DFT results

crystal, symmetry, case, theory, result
rhombohedral Ni₃C, -, "(011̄2) slab, no spin", DFT-PBEsol, electron work function 4.8 eV
TiSnO₄, "Cmm2, orthorhombic", -, DFT (r2SCAN), density 5.65 g/cc; energy above the convex hull of competing phases 24 meV per atom; cohesive energy 5.79 eV atom⁻¹
Ca₂LaGeN, "P4/mmm, tetragonal", (101) slab, DFT (r2SCAN), E_surf 0.9 J m⁻²
Zr₂V₂C₃, "C2/m, monoclinic", -, r2SCAN with the coupling to phonons, "Sommerfeld coefficient γ (r2SCAN, SOC-corrected where applicable) 10.22 mJ/(mol K²)"